DFT results

Task: estimate the r2SCAN-D4/SMD//B3LYP-D4 result for the aqueous oxidation of the Si-Si bond of Si(OH)3-SiH2CH3 (a cluster model of carbon-doped silicon) by peracetic acid (3 further explicit waters, etchant at 1 mol/L, multistep oxidation) (remark: this method missed its lab check; in ωB97M-V/SMD it lies below a neighboring minimum, so is no barrier from that side).
Answer: ΔG‡(TS2, H transfer) measured from the separated reactants at 25 °C 41.6 kJ mol⁻¹

Q: What does r2SCAN with semicore states give for an O atom (bonded to 2 In and 1 Zn at 1.97 to 2.11 Å) in amorphous In-Ga-Zn-O (In:Ga:Zn = 2:3:1) (pristine structure from quench run 7) (remark: such values missed their lab check; a learned potential made the glass)?
A: The oxygen-17 quadrupolar coupling C_Q is 3.70 MHz.

Task: estimate the r2SCAN+rVV10//rev-vdW-DF2 result for the reaction Ru(acac)2(CO)2* → Ru(acac)(CO)2* + acac* on Al-terminated RuAl(100) precovered with 4.3 C2H5 per nm² (1.61 nm² cell, acac: acetylacetonate) (remark: the same calculation in rev-vdW-DF2 missed its lab check on clean surfaces' barriers; any barrier to entering the layer is left out; only an estimate, as no saddle converged).
Answer: E_a,app (from the gas-phase reactant) -1.03 eV

Q: What does rev-vdW-DF2 give for the reaction CF* → C* + F* on Ru(0001) precovered with 3.9 CN per nm² (1.02 nm² cell)?
A: The d_TS(C-F), breaking bond is 1.83 Å, the magnitude of the imaginary vibrational wavenumber at the saddle point, slab kept rigid is 240 cm⁻¹, the Bader charge on the adsorbate in the transition state (net) is -0.83 e and the zero-point vibrational energy correction to the forward reaction barrier is -0.05 eV.

Q: What does LDA on r2SCAN+rVV10 geometries give for a shorted metal-ferroelectric-metal structure of Pca2_1 Hf0.5Zr0.5O2(001) with Ti-terminated TiN(111) as top and bottom electrodes (8 cation planes thick, ordered alloy, rock-salt TiN strained to fit the film, single domain, polarization counted from cubic fluorite, with Sn in place of all the outermost cations at its top interface, polarized toward the top interface) (remark: the same calculation in HSE06 missed its lab check; an interface reacted)?
A: The n-type Schottky barrier with polarisation pointing away from the interface is 0.81 eV, the electron SBH at the interface on the head side of the polarization vector is 1.58 eV, the Schottky barrier for holes Φ_Bp (P away from the contact) is 3.22 eV and the p-type Schottky barrier with polarisation pointing towards the interface is 2.45 eV.

Q: What does HSE06 give for a Si vacancy near the interface of SiO2 on 4H-SiC(1-100) (1.1 Å into the 4H-SiC from interface 2, at a site bonded to 3 C + 1 O) (remark: one site in one model; the defect moves or rebonds away from this site)?
A: The net magnetic moment (spin only) in charge state 0 is 2 Bohr magnetons, the shortest O–C separation across the vacancy, charge state 0 is 1.38 Å and the peak single-atom spin from Hirshfeld population analysis, on C, in the 0 charge state is 0.49 Bohr magnetons.

Q: What does r2SCAN on HSE06 geometries give for Pt at the Zr position in monoclinic ZrO2 (space group P21/c, #14) (charge +1, spin 1/2, about C1 symmetry, nucleus: Zr with 7 O at 2.04 to 2.34 Å, 2.34 Å from the atom with the most spin) (remark: hardly checked against measurements for such a metal; the isotropic part lacks core polarization; in a test radical the isotropic part was over 25% off the all-electron value)?
A: The anisotropic component (A∥ − A_iso)/2 of the ⁹¹Zr hyperfine tensor is 0.28 MHz.

Q: What does PBEsol give for a Mn interstitial defect in cubic BAs (space group F-43m, #216) (in the lowest-energy configuration along its migration path) (remark: not checked against measurements)?
A: The lowest eigenvalue of the elastic dipole tensor in charge state +1, with the Fermi level at the VBM (positive for lattice expansion) is 9.4 eV, the intermediate principal value of the elastic dipole tensor (positive = expansive) for charge state +1, Fermi level at the VBM is 10.0 eV and the maximum eigenvalue of the elastic dipole tensor P_ij for q = +1 and E_F = E_VBM (positive = expansive) is 10.0 eV.

Task: estimate the r2SCAN on HSE06 geometries result for Pd at the Si position in beta-Si3N4 (charge 0, spin 1, about C1 symmetry, nucleus: Si with 4 N at 1.71 to 1.75 Å, 2.89 Å from the atom with the most spin) (remark: the ground state is unsure; the isotropic part lacks core polarization).
Answer: Fermi-contact hyperfine coupling a for silicon-29 6.39 MHz and axial component b of the ²⁹Si hyperfine tensor (A∥ = a + 2b) -0.48 MHz

Q: What does r2SCAN-D4/SMD//B3LYP-D4 give for wet-chemical Si-H bond oxidation by aqueous HOCl in a SiH(SiH3)2-H cluster representing silicon (microsolvated by 3 additional waters, 1 mol/L etchant, concerted oxidation) (remark: this method missed its lab check)?
A: The Gibbs energy of the transition state relative to the separated reactants (Si-O forms, H-O forms, Si-H breaks, O-Cl breaks and H transfer, 25 °C) is 81.0 kJ/mol.

Task: estimate the optB86b-vdW on r2SCAN geometries result for vacancy-assisted Zn migration in Ni2Al3 (space group P-3m1, #164) (Al-substitutional, in a pair with V_Al, rich limits at Δμ_i = 0 or zero vacancy formation energy, whichever is reached first, without other compounds) (remark: the same calculation in r2SCAN missed its lab check; an upper bound; diffusion in real samples may be far faster).
Answer: E_a for diffusion, equilibrium c_v, Ni-rich 2.55 eV and E_a for diffusion, equilibrium c_v, Al-rich 3.58 eV

Q: What does HSE06 give for a defect pair of O at the N position and O at the N position in h-BN (space group P63/mmc, #194) (at the measured lattice, charge -1, spin 1/2, about C1 symmetry, nucleus: B with 3 N at 1.44 to 1.45 Å, 2.3 Å from the atom with the most spin) (remark: in a test radical the isotropic part was over 25% off the all-electron value)?
A: The a_iso(¹¹B) is 7.23 MHz and the b(¹¹B) (A∥ = a + 2b) is 1.57 MHz.

Q: What does transition-state theory on PBE0-D3(BJ) on r2SCAN+rVV10 geometries give for one H2 molecule in amorphous GeSe2 network (remark: not checked against measurements; a learned potential made the glass; uncertain by an order of magnitude or more; a real film may be far more permeable)?
A: The base-10 logarithm of the dilute-gas permeability P in mol/(m s Pa) at 25 °C, median across 5 cells is -17.5, the base-10 logarithm of the dilute-gas permeability P in mol/(m s Pa) at 200 °C, median across 5 cells is -15.6 and the base-10 logarithm of the dilute-gas permeability P in mol/(m s Pa) at 400 °C, median across 5 cells is -14.5.

Q: What does r2SCAN ΔSCF on r2SCAN+rVV10 geometries give for a surface In atom (bonded to 5 O, and to Br of the adsorbate; 1.6 Å below the adsorbate-free surface's top heavy atom) beside reacted HBr (split into Br (on In) and H (on O)) on hydroxyl-terminated bixbyite In2O3(111) with 3.4 bridging OH groups per square nanometer (at a coverage of 0.56/nm²) (remark: its lab check passed, but had no case like this; other products may be lower)?
A: The E_B(In 3d5/2) − E_B(substrate In 3d5/2) is 0.63 eV, the initial-state term of ΔE_B(In 3d5/2) relative to the substrate line is 0.62 eV and the ΔBE_final(In 3d5/2) vs. substrate peak is 0.01 eV.

Q: What does RPBE//rev-vdW-DF2 give for the surface reaction HCOOH(ads) → HCO(ads) + OH(ads) on CO-covered Rh(211) (9.4 CO per nm²) (surface cell area 1.07 nm²) (remark: not checked against measurements)?
A: The ΔE_rxn (species adsorbed separately) is 1.06 eV.

Task: estimate the RPBE on rescaled r2SCAN geometries result for an additional Br atom in a-Ta2N (for 50% equilibrium filling of the most stable site under ideal Br2 gas, averaged over the simulated samples) (remark: not checked against measurements; a cell of the glass isn't fully settled; a most stable site has a host atom moved to another place, and a lower one may have been missed; a site's energy may be too low, if the glass itself settled; a learned potential made the glass).
Answer: log₁₀(p/bar) of the gas at 25 °C 31.7, log₁₀(p/bar) of the gas at 100 °C 27.3 and log₁₀(p/bar) of the gas at 400 °C 19.2